{"compound": "ReTeS", "space_group": "F-43m", "method": "r²SCAN+rVV10", "magnetic moment [μB per atom]": 0.00}
{"compound": "Cu2Bi2Se5", "space_group": "P-3m1", "method": "r²SCAN+rVV10", "ρ [g/cc]": 6.99, "decomposition energy (negative if stable) [meV per atom]": 19, "cohesive energy Ec [eV/atom]": 3.29, "density of states at the Fermi energy [per eV per atom]": 0.28}
{"compound": "yttrium orthoscandate (YScO3)", "space_group": "Ibca", "method": "DFT-r2SCAN", "ΔEf [eV/atom]": -3.83}
{"compound": "NiCuYS4", "space_group": "Cm", "method": "r²SCAN+rVV10", "ΔEf [eV/atom]": -1.01}